Relaxed structures from a DFT study of interstitial O near the interface of amorphous HfO2 on monolayer WSe2

They can include metastable forms and reference structures, such as a clean host or a free molecule. Learned potentials proposed many of the starting structures, and made any amorphous part.

A periodic cell (H8Hf50O105Se32W16), relaxed in r2SCAN+rVV10:
211
Lattice="13.1978 0 0 0 11.4296 0 0 0 20.1295" pbc="T T T"
Se 8.764 0.646 1.462
Se 7.053 3.503 1.472
Se 10.393 3.486 1.516
Se 5.342 6.343 1.534
Se 12.021 6.344 1.542
Se 8.716 6.37 1.495
Se 7.07 9.195 1.487
Se 10.382 9.215 1.533
Se 2.054 0.624 1.578
Se 12.027 0.639 1.554
Se 5.368 0.657 1.584
Se 0.447 3.486 1.56
Se 3.685 3.478 1.553
Se 2.07 6.359 1.572
Se 0.448 9.208 1.573
Se 3.693 9.223 1.564
W 8.708 2.542 3.148
W 7.063 5.399 3.146
W 7.151 11.091 3.123
W 2.081 2.521 3.25
W 11.997 2.533 3.225
W 5.403 2.649 3.182
W 0.431 5.393 3.229
W 3.702 5.378 3.212
W 10.357 5.397 3.176
W 11.998 8.241 3.219
W 2.092 8.253 3.248
W 5.388 8.288 3.164
W 8.706 8.266 3.17
W 3.673 11.076 3.241
W 10.363 11.129 3.195
W 0.436 11.109 3.261
Se 5.475 0.656 4.624
Se 8.715 0.654 4.841
Se 7.094 3.526 4.827
Se 5.4 6.359 4.791
Se 8.695 6.354 4.819
Se 7.058 9.219 4.829
Se 2.077 0.627 4.943
Se 11.975 0.64 4.908
Se 0.424 3.497 4.905
Se 3.728 3.494 4.894
Se 10.324 3.5 4.85
Se 2.07 6.34 4.891
Se 11.97 6.339 4.891
Se 0.43 9.19 4.918
Se 3.764 9.184 4.91
Se 10.339 9.213 4.865
O 5.823 0.6 6.288
H 5.753 6.694 7.066
O 5.449 3.448 7.269
H 2.733 5.635 7.313
H 8.479 7.015 7.349
H 0.353 0.366 7.555
O 3.496 6.088 7.697
O 0.12 10.861 7.7
O 0.915 2.098 7.778
O 10.963 2.511 7.833
O 6.092 6.332 7.896
Hf 5.942 1.677 8.046
O 8.384 7.726 7.997
O 2.811 9.396 8.184
O 3.98 0.98 8.354
O 7.966 1.355 8.492
O 13.082 5.063 8.47
Hf 12.668 3.188 8.637
O 1.028 7.688 8.551
Hf 4.992 4.692 8.736
O 11.921 8.653 8.917
O 10.663 6.405 9.034
Hf 2.363 1.909 9.11
O 3.142 3.812 9.139
Hf 2.983 7.534 9.118
Hf 0.636 9.666 9.123
O 5.988 11.169 9.064
Hf 9.994 8.272 9.323
O 4.982 8.528 9.346
Hf 4.034 10.503 9.308
Hf 9.906 2.022 9.363
Hf 6.808 7.498 9.483
O 8.76 3.752 9.611
Hf 12.721 6.705 9.564
O 5.785 2.952 9.726
O 9.867 11.216 9.732
O 2.051 11.405 9.811
O 8.095 9.206 9.857
Hf 7.795 11.239 9.905
O 0.817 2.953 10.249
O 6.482 5.52 10.188
O 4.04 6.035 10.236
O 11.738 1.356 10.296
O 11.293 3.665 10.338
Hf 9.902 5.194 10.606
O 1.603 6.255 10.611
O 2.248 9.048 10.618
O 8.782 7.042 10.74
O 13.037 10.588 10.944
Hf 7.269 3.32 11.011
Hf 2.355 4.387 11.007
O 8.371 1.454 11.124
O 3.139 2.118 11.143
O 13.105 8.044 11.198
O 10.476 8.986 11.231
O 11.557 6.086 11.403
O 4.232 10.77 11.381
Hf 11.146 11.117 11.361
O 6.367 7.857 11.589
O 7.048 10.498 11.712
Hf 12.62 2.668 11.825
Hf 1.682 11.021 11.846
Hf 5.216 6.073 11.895
O 8.851 4.345 12.127
Hf 1.703 7.754 12.132
Hf 8.428 8.749 12.078
O 6.267 1.916 12.311
Hf 4.364 1.299 12.433
O 0.867 4.255 12.401
O 3.749 4.681 12.403
O 6.324 4.452 12.518
O 3.797 7.811 12.469
Hf 5.252 9.377 12.606
O 0.739 1.262 12.676
Hf 11.681 7.669 12.662
O 11.242 1.251 12.764
O 9.358 10.675 12.888
Hf 7.622 0.533 13.132
O 1.348 9.514 13.172
O 2.929 0.18 13.38
O 11.772 3.723 13.368
O 9.725 8.06 13.518
O 0.429 7.114 13.616
O 5.585 11.306 13.628
O 7.127 8.94 13.717
O 11.89 9.543 13.678
O 8.541 2.255 13.823
Hf 7.839 4.233 13.923
O 3.678 2.483 14.005
Hf 0.031 5.063 14.147
O 7.972 6.235 14.09
O 5.212 6.312 14.063
O 11.433 6.209 14.165
Hf 10.518 2.409 14.267
Hf 4.264 4.367 14.436
Hf 1.859 1.546 14.477
O 2.655 5.6 14.605
O 4.771 9.007 14.629
Hf 10.21 10.042 14.788
O 0.683 3.148 14.861
O 6.226 3.887 15.078
Hf 6.623 7.532 15.08
Hf 0.32 9.415 15.06
O 7.697 11.338 15.117
O 9.594 4.272 15.154
Hf 9.741 6.502 15.16
O 10.196 0.662 15.328
Hf 3.474 7.297 15.259
O 1.2 11.251 15.458
Hf 5.62 10.732 15.555
O 2.036 8.602 15.791
O 10.144 8.359 15.948
O 11.911 10.317 16.042
O 11.499 2.603 16.115
O 13.14 5.202 16.177
O 7.934 6.837 16.436
O 5.174 7.105 16.405
O 2.28 2.084 16.494
O 4.213 3.992 16.542
O 6.06 1.144 16.629
O 6.67 9.335 16.581
O 4.004 11.069 16.812
Hf 8.308 0.784 16.927
O 8.125 2.865 16.881
Hf 0.233 3.23 16.915
O 12.867 8.027 16.851
Hf 6.188 3.393 17.066
O 10.194 5.852 17.112
O 2.934 6.591 17.086
Hf 11.393 0.585 17.157
O 9.6 10.606 17.198
Hf 10.087 3.733 17.265
Hf 1.939 0.152 17.416
O 0.079 1.197 17.619
Hf 1.672 8.016 17.842
Hf 10.813 8.913 17.796
Hf 12.363 6.131 17.924
O 9.962 1.696 18.01
Hf 3.208 3.118 18.092
O 6.443 5.134 18.052
O 11.891 4.107 18.187
Hf 4.733 6.479 18.223
Hf 8.166 6.428 18.313
O 1.381 9.96 18.337
Hf 5.083 0.501 18.409
O 1.415 3.775 18.39
O 7.302 0.059 18.528
Hf 7.099 9.43 18.523
O 8.871 8.361 18.603
O 5.226 2.576 18.664
O 11.744 10.551 18.72
O 3.115 1.127 18.797
O 8.997 4.568 18.933
O 0.8 6.623 18.899
O 6.456 7.501 18.895
O 3.607 8.096 18.923
H 12.693 10.425 18.915
O 11.275 7.425 18.962
O 3.615 4.982 19.145
H 4.123 8.928 19.124
H 2.689 5.296 19.207
O 5.273 10.09 19.161
H 8.439 3.97 19.449

A periodic cell (H8Hf50O105Se32W16), relaxed in r2SCAN+rVV10:
211
Lattice="13.1978 0 0 0 11.4296 0 0 0 20.1295" pbc="T T T"
Se 4.9 0.737 1.505
Se 6.586 3.602 1.462
Se 4.902 6.443 1.525
Se 8.304 6.457 1.546
Se 6.645 9.273 1.532
Se 1.577 0.72 1.579
Se 8.278 0.722 1.613
Se 11.536 0.721 1.635
Se 3.235 3.551 1.578
Se 9.975 3.578 1.575
Se 13.176 3.57 1.616
Se 1.62 6.427 1.596
Se 11.576 6.436 1.604
Se 3.24 9.304 1.553
Se 9.938 9.324 1.611
Se 13.176 9.29 1.608
W 6.591 5.5 3.142
W 4.951 2.645 3.175
W 8.235 2.724 3.172
W 3.279 5.473 3.222
W 9.927 5.473 3.242
W 4.941 8.362 3.169
W 8.268 8.362 3.235
W 3.26 11.204 3.202
W 6.512 11.18 3.16
W 1.626 2.605 3.272
W 11.54 2.613 3.308
W 13.195 5.478 3.285
W 1.642 8.335 3.256
W 11.548 8.327 3.285
W 9.928 11.185 3.324
W 13.18 11.19 3.295
Se 8.075 0.809 4.74
Se 4.906 0.739 4.835
Se 6.592 3.646 4.803
Se 8.226 6.426 4.848
Se 4.955 6.457 4.813
Se 1.66 0.7 4.929
Se 3.315 3.567 4.894
Se 9.865 3.586 4.93
Se 1.663 6.431 4.929
Se 3.313 9.301 4.88
Se 6.573 9.301 4.864
Se 11.557 0.719 4.997
Se 0.002 3.575 4.961
Se 11.541 6.42 4.955
Se 0.007 9.271 4.952
Se 9.889 9.269 4.963
O 7.504 0.983 6.344
H 5.828 6.727 7.052
O 5.537 3.36 7.246
H 2.844 5.605 7.339
H 8.659 6.956 7.364
H 0.552 0.354 7.557
O 1.152 2.084 7.744
O 3.619 6.061 7.695
O 0.306 10.851 7.689
O 11.171 2.493 7.835
O 6.226 6.329 7.838
Hf 6.26 1.652 7.987
O 8.583 7.663 8.019
O 3.026 9.365 8.186
O 4.25 0.939 8.262
O 0.103 5.042 8.464
O 1.214 7.673 8.543
Hf 12.901 3.163 8.609
O 8.2 1.431 8.72
Hf 5.174 4.659 8.698
O 12.106 8.629 8.915
O 6.257 11.128 8.95
Hf 2.613 1.867 9.059
O 3.349 3.777 9.121
O 10.872 6.362 9.081
Hf 3.162 7.509 9.131
Hf 0.826 9.646 9.108
Hf 10.19 8.223 9.349
O 5.178 8.504 9.349
Hf 4.274 10.484 9.266
Hf 10.159 2.019 9.398
Hf 6.986 7.467 9.466
O 6.053 2.925 9.648
Hf 12.924 6.675 9.571
O 9.002 3.752 9.65
O 10.07 11.199 9.756
O 2.281 11.377 9.768
O 8.301 9.168 9.876
Hf 8.012 11.215 9.953
O 6.658 5.526 10.127
O 1.042 2.915 10.218
O 4.214 5.977 10.223
O 11.988 1.309 10.266
O 11.514 3.625 10.333
O 1.785 6.226 10.599
O 2.41 9.013 10.619
Hf 10.115 5.163 10.677
O 8.994 6.996 10.785
O 0.049 10.548 10.918
Hf 7.507 3.234 10.997
Hf 2.546 4.354 10.977
O 3.357 2.078 11.098
O 8.594 1.398 11.245
O 0.08 8.009 11.201
O 10.67 8.957 11.249
O 4.414 10.75 11.346
O 11.79 6.03 11.442
Hf 11.364 11.089 11.356
O 6.553 7.819 11.583
O 7.2 10.464 11.708
Hf 12.827 2.638 11.8
Hf 1.898 10.959 11.82
Hf 5.405 6.027 11.871
Hf 1.868 7.721 12.141
Hf 8.599 8.716 12.087
O 9.077 4.259 12.18
O 6.43 1.882 12.298
Hf 4.526 1.287 12.446
O 1.058 4.219 12.377
O 6.56 4.431 12.434
O 3.951 4.615 12.382
O 3.974 7.777 12.438
O 0.924 1.208 12.635
Hf 5.425 9.35 12.578
O 11.406 1.248 12.703
Hf 11.852 7.64 12.669
O 9.497 10.622 12.904
Hf 7.782 0.5 13.155
O 1.532 9.473 13.159
O 11.933 3.703 13.327
O 3.102 0.138 13.378
O 9.893 8.037 13.541
O 0.566 7.114 13.624
O 5.733 11.273 13.611
O 7.294 8.914 13.72
O 12.064 9.523 13.686
O 8.671 2.22 13.894
Hf 7.959 4.191 13.929
O 3.794 2.458 14.006
O 5.353 6.262 14.043
Hf 0.184 5.032 14.111
O 8.101 6.2 14.097
Hf 10.671 2.388 14.22
O 11.573 6.182 14.176
Hf 4.327 4.357 14.437
Hf 1.977 1.489 14.46
O 2.741 5.628 14.518
O 4.934 8.981 14.595
O 0.797 3.091 14.82
Hf 10.378 9.973 14.778
O 6.297 3.849 15.039
Hf 6.738 7.504 15.059
Hf 0.464 9.327 15.085
O 10.479 0.582 15.19
O 9.72 4.258 15.157
Hf 9.87 6.471 15.16
Hf 3.605 7.31 15.213
O 7.777 11.374 15.16
O 1.276 11.229 15.439
Hf 5.705 10.733 15.547
O 2.284 8.688 15.776
O 10.248 8.316 15.996
O 11.585 2.586 16.093
O 0.077 5.132 16.127
O 12.03 10.182 16.138
O 8.026 6.836 16.446
O 5.278 7.097 16.384
O 2.357 2.063 16.488
O 4.267 4.006 16.539
O 6.115 1.152 16.646
O 13.189 7.868 16.637
O 6.722 9.342 16.607
O 4.074 11.08 16.784
O 8.176 2.883 16.9
Hf 0.313 3.193 16.885
Hf 8.327 0.792 16.988
Hf 6.23 3.363 17.035
O 3.026 6.55 17.013
Hf 11.47 0.558 17.084
O 10.288 5.844 17.114
O 9.636 10.644 17.102
Hf 10.176 3.732 17.243
Hf 1.978 0.114 17.403
O 0.142 1.155 17.595
Hf 12.472 6.156 17.801
Hf 1.784 7.978 17.791
Hf 10.702 8.968 17.864
O 10.031 1.677 17.952
O 6.501 5.108 18.034
Hf 3.248 3.094 18.09
O 11.979 4.122 18.131
Hf 4.773 6.421 18.18
Hf 8.175 6.401 18.318
O 1.439 9.911 18.305
Hf 5.093 0.497 18.407
O 1.453 3.712 18.406
O 7.327 0.03 18.564
Hf 7.047 9.403 18.555
O 5.26 2.568 18.653
O 8.868 8.375 18.665
O 3.14 1.099 18.798
O 0.885 6.582 18.832
O 11.678 10.6 18.76
O 9.057 4.579 18.92
O 6.47 7.458 18.909
O 11.454 7.509 18.863
O 3.676 8.024 18.92
H 12.608 10.443 19.001
O 3.642 4.958 19.134
H 4.165 8.864 19.145
H 2.719 5.277 19.216
O 5.241 10.076 19.15
H 8.504 3.964 19.417

A periodic cell (H8Hf50O105Se32W16, charge -1, net moment 1 μB), relaxed in r2SCAN+rVV10:
211
Lattice="13.1978 0 0 0 11.4296 0 0 0 20.1295" pbc="T T T"
Se 8.587 0.535 1.538
Se 6.917 3.385 1.511
Se 10.251 3.389 1.542
Se 5.232 6.255 1.531
Se 8.578 6.288 1.525
Se 1.949 0.529 1.588
Se 11.88 0.539 1.58
Se 5.255 0.557 1.583
Se 0.311 3.388 1.556
Se 3.589 3.355 1.564
Se 1.954 6.268 1.559
Se 11.881 6.251 1.551
Se 0.311 9.119 1.57
Se 3.588 9.145 1.581
Se 6.945 9.139 1.551
Se 10.242 9.129 1.563
W 1.94 2.435 3.248
W 8.582 2.447 3.19
W 11.869 2.438 3.241
W 5.277 2.473 3.227
W 0.32 5.304 3.22
W 3.583 5.269 3.197
W 6.923 5.295 3.162
W 10.217 5.308 3.197
W 11.872 8.145 3.231
W 1.95 8.166 3.242
W 5.269 8.186 3.185
W 8.582 8.176 3.215
W 6.932 11.033 3.219
W 10.217 11.032 3.238
W 0.322 11.013 3.267
W 3.609 11.018 3.256
Se 5.253 6.235 4.783
Se 8.554 6.25 4.849
Se 1.964 0.539 4.938
Se 11.859 0.546 4.926
Se 5.286 0.565 4.897
Se 8.568 0.565 4.894
Se 0.303 3.412 4.908
Se 3.608 3.393 4.898
Se 6.95 3.419 4.852
Se 10.204 3.412 4.878
Se 1.954 6.247 4.882
Se 11.855 6.241 4.896
Se 0.309 9.1 4.927
Se 3.63 9.098 4.904
Se 6.917 9.118 4.877
Se 10.222 9.114 4.9
H 5.334 7.149 6.975
O 5.475 3.446 7.308
H 8.488 6.941 7.415
H 2.53 5.64 7.503
H 0.252 0.369 7.609
O 3.32 6.185 7.647
O 5.881 6.699 7.626
O 0.002 10.863 7.723
O 0.845 2.097 7.764
O 10.87 2.588 7.907
O 8.423 7.688 8.022
O 2.699 9.452 8.183
O 3.963 1.02 8.281
Hf 5.82 1.855 8.486
Hf 4.949 4.947 8.543
O 13.084 5.068 8.454
O 0.945 7.713 8.559
Hf 12.625 3.204 8.667
O 6.049 10.973 8.669
O 7.853 1.612 8.76
O 3.116 3.872 8.989
O 11.855 8.607 8.952
Hf 2.326 1.982 9.066
O 10.663 6.294 9.198
Hf 2.864 7.581 9.168
Hf 0.537 9.677 9.161
Hf 4.017 10.542 9.217
Hf 6.664 7.784 9.308
O 4.796 8.57 9.322
Hf 9.975 8.148 9.432
Hf 9.921 2.092 9.511
Hf 12.71 6.658 9.629
O 2.062 0.051 9.787
O 5.683 3.473 9.771
O 9.757 11.368 9.81
O 8.769 3.812 9.912
O 6.411 5.936 9.863
O 8.134 9.224 9.88
Hf 7.634 11.285 9.96
O 0.863 3.013 10.228
O 3.973 5.968 10.211
O 11.799 1.39 10.25
O 11.348 3.692 10.399
O 5.961 1.244 10.579
O 1.609 6.299 10.61
O 2.173 9.093 10.612
Hf 9.942 5.165 10.928
Hf 7.198 3.033 10.995
Hf 2.526 4.401 10.976
O 8.957 7.024 11.013
O 13.033 10.638 10.956
O 3.22 2.244 11.086
O 13.093 8.085 11.222
O 10.499 9.061 11.264
O 4.236 10.721 11.298
O 8.453 1.404 11.372
Hf 11.127 11.179 11.366
O 11.698 6.062 11.507
O 6.359 7.964 11.482
Hf 5.346 6.1 11.746
Hf 12.724 2.72 11.836
O 7.098 10.478 11.766
Hf 1.745 11.062 11.807
O 6.811 4.717 12.143
Hf 1.696 7.792 12.141
Hf 8.459 8.787 12.106
Hf 4.572 1.368 12.269
O 1.035 4.316 12.393
O 4.01 4.618 12.351
O 3.795 7.828 12.381
O 9.397 3.982 12.525
Hf 5.243 9.388 12.552
O 0.805 1.302 12.675
O 11.265 1.349 12.705
Hf 11.686 7.719 12.708
O 6.428 2.306 12.838
O 9.406 10.691 12.945
O 3.062 0.292 13.23
Hf 7.7 0.57 13.208
O 1.426 9.582 13.161
O 11.99 3.746 13.436
O 9.741 8.096 13.588
O 5.658 11.355 13.569
O 0.451 7.258 13.693
O 7.101 8.879 13.708
O 11.924 9.581 13.69
Hf 7.842 4.099 13.841
O 5.273 6.317 13.912
O 3.771 2.535 13.959
O 8.044 6.135 14.077
O 8.545 2.146 14.233
Hf 10.556 2.518 14.21
Hf 0.182 5.123 14.156
O 11.498 6.224 14.19
Hf 1.994 1.582 14.424
Hf 4.246 4.413 14.428
O 2.635 5.693 14.479
O 4.719 9.052 14.57
Hf 10.223 10.042 14.835
O 0.892 3.235 14.887
Hf 6.681 7.414 14.995
Hf 0.374 9.43 15.01
O 6.213 4.039 15.057
O 7.801 11.162 15.129
O 9.62 4.275 15.239
Hf 9.788 6.46 15.169
Hf 3.493 7.362 15.199
O 10.367 0.676 15.254
O 1.3 11.268 15.391
Hf 5.682 10.688 15.485
O 2.077 8.642 15.802
O 10.222 8.322 15.981
O 11.576 2.645 16.078
O 12.003 10.275 16.079
O 0.012 5.231 16.193
O 5.194 7.011 16.293
O 7.977 6.824 16.416
O 6.123 1.157 16.512
O 2.404 2.047 16.478
O 6.632 9.253 16.548
O 4.206 4.045 16.553
Hf 8.368 0.817 16.827
O 4.086 11.039 16.765
Hf 0.287 3.251 16.892
O 12.918 8.001 16.895
O 8.136 2.9 16.975
Hf 6.208 3.398 16.999
O 2.954 6.606 17.026
Hf 11.469 0.601 17.077
O 9.678 10.613 17.096
O 10.229 5.868 17.165
Hf 10.127 3.732 17.261
Hf 1.999 0.13 17.36
O 0.159 1.193 17.558
Hf 1.697 8.01 17.831
Hf 10.888 8.925 17.788
O 10.021 1.686 17.945
Hf 12.397 6.14 17.94
O 6.478 5.116 18.032
Hf 3.253 3.082 18.085
Hf 4.76 6.433 18.139
O 11.943 4.112 18.184
Hf 5.148 0.481 18.323
Hf 8.209 6.417 18.283
O 1.446 9.956 18.335
O 7.358 0.028 18.396
O 1.458 3.716 18.409
Hf 7.116 9.395 18.447
O 5.279 2.545 18.609
O 8.9 8.364 18.598
O 11.765 10.599 18.72
O 3.182 1.075 18.774
O 0.854 6.601 18.915
O 6.468 7.476 18.855
O 3.669 8.059 18.89
H 12.713 10.479 18.914
O 9.029 4.57 18.961
O 11.341 7.462 19.001
O 3.648 4.973 19.139
H 4.178 8.883 19.115
H 2.72 5.281 19.191
O 5.339 10.106 19.172
H 8.401 3.957 19.363

A periodic cell (H8Hf50O105Se32W16, charge -2), relaxed in r2SCAN+rVV10:
211
Lattice="13.1978 0 0 0 11.4296 0 0 0 20.1295" pbc="T T T"
Se 6.952 3.364 1.541
Se 8.613 6.258 1.549
Se 1.984 0.501 1.6
Se 5.292 0.538 1.588
Se 8.625 0.507 1.555
Se 11.915 0.515 1.59
Se 3.626 3.346 1.592
Se 0.353 3.361 1.575
Se 10.286 3.362 1.552
Se 1.999 6.228 1.589
Se 5.275 6.223 1.561
Se 11.926 6.217 1.579
Se 0.35 9.088 1.579
Se 3.631 9.114 1.594
Se 6.972 9.109 1.568
Se 10.276 9.101 1.577
W 5.306 2.436 3.245
W 8.621 2.421 3.205
W 0.351 5.267 3.246
W 3.634 5.263 3.239
W 6.961 5.275 3.197
W 10.262 5.271 3.215
W 1.997 8.135 3.248
W 5.303 8.144 3.21
W 11.908 8.126 3.244
W 8.617 8.152 3.229
W 6.965 11.011 3.232
W 1.986 2.404 3.264
W 11.904 2.418 3.252
W 0.349 10.982 3.273
W 3.65 11.001 3.263
W 10.262 10.997 3.251
Se 1.999 0.504 4.945
Se 5.32 0.535 4.917
Se 8.608 0.534 4.903
Se 11.899 0.52 4.934
Se 0.341 3.378 4.925
Se 3.638 3.365 4.915
Se 6.99 3.381 4.865
Se 10.242 3.381 4.894
Se 1.986 6.228 4.898
Se 5.309 6.215 4.852
Se 8.604 6.226 4.867
Se 11.893 6.218 4.912
Se 0.351 9.071 4.933
Se 3.663 9.077 4.901
Se 6.953 9.095 4.888
Se 10.258 9.086 4.916
H 5.115 7.447 7.016
O 5.473 3.539 7.333
H 8.437 6.836 7.474
H 0.251 0.251 7.664
H 2.261 5.502 7.668
O 3.096 5.996 7.663
O 0.821 2.059 7.809
O 0.019 10.748 7.801
O 5.271 7.119 7.911
O 3.342 9.361 7.945
O 10.873 2.586 7.95
O 8.333 7.592 8.066
O 3.991 1.098 8.293
O 13.136 5.059 8.409
Hf 5.833 1.917 8.472
Hf 4.81 4.959 8.567
O 1.058 7.752 8.578
O 6.098 11.031 8.636
Hf 12.63 3.204 8.678
O 7.857 1.675 8.812
O 11.838 8.533 8.921
Hf 3.054 7.688 8.951
Hf 2.31 1.941 9.091
O 3.108 3.828 9.109
O 10.669 6.243 9.183
Hf 4.123 10.609 9.242
Hf 0.411 9.617 9.337
Hf 6.641 7.831 9.421
Hf 9.954 8.088 9.428
Hf 9.932 2.103 9.559
Hf 12.752 6.629 9.592
O 2.082 11.402 9.685
O 5.628 3.487 9.797
O 6.322 5.943 9.799
O 9.762 11.387 9.848
O 8.783 3.834 9.947
O 4.941 8.805 9.933
O 8.152 9.224 9.882
Hf 7.656 11.307 9.965
O 3.869 6.061 10.223
O 11.777 1.402 10.32
O 0.843 3.018 10.257
O 11.379 3.717 10.423
O 2.257 9.041 10.422
O 5.946 1.244 10.582
O 1.418 6.179 10.749
Hf 9.971 5.164 10.95
Hf 7.182 3.036 10.976
Hf 2.431 4.421 11.021
O 8.992 7.016 11.017
O 13.079 10.736 11.015
O 3.081 2.027 11.137
O 13.108 8.196 11.113
O 10.504 9.063 11.233
O 8.445 1.415 11.389
O 4.128 10.833 11.377
Hf 11.135 11.182 11.442
O 11.739 6.121 11.47
O 6.502 7.842 11.602
Hf 5.305 6.082 11.729
O 7.083 10.46 11.736
Hf 1.866 11.27 11.773
Hf 12.716 2.739 11.893
Hf 1.734 7.824 12
O 6.827 4.739 12.101
Hf 8.467 8.781 12.133
Hf 4.585 1.401 12.327
O 3.995 4.586 12.323
O 3.789 7.811 12.384
Hf 5.236 9.378 12.427
O 1.036 4.215 12.496
O 9.434 3.999 12.559
O 0.809 1.343 12.735
Hf 11.713 7.758 12.667
O 11.268 1.363 12.766
O 6.441 2.352 12.833
O 9.392 10.701 12.945
O 1.519 9.68 13.009
Hf 7.701 0.579 13.216
O 3.089 0.368 13.344
O 11.984 3.782 13.486
O 11.923 9.691 13.53
O 5.674 11.379 13.526
O 0.469 7.323 13.571
O 9.779 8.128 13.589
O 7.09 8.93 13.735
Hf 7.825 4.124 13.816
O 5.273 6.303 13.863
O 3.803 2.614 13.982
O 8.055 6.166 14.056
O 8.519 2.168 14.226
Hf 10.53 2.553 14.237
Hf 0.18 5.176 14.213
O 11.515 6.279 14.179
O 2.598 5.736 14.446
Hf 2.025 1.697 14.462
Hf 4.245 4.49 14.456
O 4.655 9.088 14.486
Hf 0.455 9.65 14.767
Hf 10.26 10.051 14.84
O 0.885 3.316 14.984
Hf 6.657 7.427 14.971
O 6.212 4.067 15.056
Hf 3.406 7.438 15.144
O 7.776 11.165 15.129
Hf 9.792 6.471 15.178
O 10.297 0.696 15.277
O 9.591 4.292 15.25
Hf 5.653 10.682 15.442
O 1.354 11.356 15.353
O 1.884 8.629 15.747
O 12.075 10.342 15.92
O 10.236 8.332 15.987
O 11.54 2.652 16.089
O 5.111 7.014 16.21
O 13.125 5.284 16.256
O 7.95 6.845 16.395
O 6.091 1.156 16.489
O 2.478 2.055 16.482
O 6.559 9.238 16.524
O 4.194 4.122 16.573
O 4.065 11.022 16.747
Hf 8.373 0.792 16.819
Hf 0.214 3.295 16.948
O 8.12 2.87 16.977
Hf 6.195 3.389 16.982
O 2.867 6.662 16.964
Hf 11.466 0.571 17.066
O 9.728 10.586 17.074
O 10.177 5.862 17.174
O 12.729 7.973 17.16
Hf 10.078 3.719 17.28
Hf 2.005 0.146 17.358
O 0.162 1.202 17.517
Hf 1.58 8 17.825
O 10.016 1.659 17.944
Hf 10.843 8.846 17.855
O 6.451 5.119 17.984
Hf 3.241 3.1 18.099
Hf 12.32 6.125 18.109
Hf 4.691 6.425 18.069
O 11.88 4.074 18.235
Hf 5.131 0.48 18.302
Hf 8.163 6.408 18.271
O 1.427 9.96 18.301
O 1.432 3.693 18.434
Hf 7.025 9.367 18.443
O 7.341 11.419 18.359
O 5.261 2.549 18.589
O 8.818 8.363 18.584
O 11.807 10.532 18.649
O 3.171 1.078 18.771
O 6.385 7.451 18.811
O 3.596 8.035 18.848
H 12.761 10.401 18.822
O 8.978 4.561 18.96
O 0.842 6.572 18.972
O 3.608 4.999 19.125
O 11.149 7.361 19.128
H 4.082 8.85 19.119
H 2.688 5.313 19.246
O 5.283 10.114 19.157
H 8.374 3.961 19.418
